Computed values

With B3LYP-D4/C-PCM, we obtain for the second intermediate in the aqueous cleavage of the Si-B bond of SiF3-BH3⁻ (a cluster model of boron-doped silicon) by F⁻ (3 further explicit waters, etchant at 1 mol/L, associative path; at this point: adduct) (remark: continuum solvation is poor at so high a charge) a Si(central)–B(leaving) bond length of 2.206 angstrom, a new-bond length d(Si–O) of 1.649 angstrom and a ∠(new ligand–central atom–leaving group) of 127 deg.